[HSE06 on r2SCAN+rVV10 geometries] ZnO in the flat-layer P6_3/mmc-type hexagonal structure (planarity imposed), 25% of cation sites occupied by Be, Zn36Be12O48 SQS supercell, one configuration, coherent with wurtzite (0001) at -1% biaxial strain (remark: not checked against measurements): valence band maximum relative to that of the wurtzite film, aligned at the anions = 0.09 eV, ΔEc (conduction-band edge minus that of the wurtzite film, anion-referenced) = 0.11 eV
[HSE06 on r2SCAN+rVV10 geometries] AlN:Mg,Si (8.33 and 8.33 cat%, respectively), layered hexagonal structure with the layers fixed flat, Al40Mg4Si4N48 SQS supercell, one configuration, coherent with wurtzite (0001) at -2% biaxial strain (remark: not checked against measurements): valence band maximum relative to that of the wurtzite film, aligned at the anions = 1.19 eV, ΔEc (conduction-band edge minus that of the wurtzite film, anion-referenced) = 0.66 eV
[HSE06 on r2SCAN+rVV10 geometries] layered hexagonal (held flat) GaN with Mg on 8.33% of the cation sites and Hf on 8.33% of the cation sites, clamped to the wurtzite phase's (0001) plane at 0% biaxial strain, one quasi-random Ga40Mg4Hf4N48 cell (remark: not checked against measurements): valence band maximum relative to that of the wurtzite film, aligned at the anions = 0.49 eV, ΔEc (conduction-band edge minus that of the wurtzite film, anion-referenced) = 0.23 eV